{"formula": "Sn2Si (tin silicide)", "sg": "I4_1/amd", "xc": "PBE", "remark": "doubtful: it includes the strain energy of another functional's geometry", "enthalpy of mixing ΔH_mix with respect to pure I41/amd tin and I41/amd silicon [meV/atom]": 100.4}
{"formula": "SnSi2", "sg": "I41/amd", "xc": "PBEsol", "remark": "doubtful", "enthalpy of mixing ΔH_mix with respect to pure I41/amd tin and I41/amd silicon [meV/atom]": 83.74}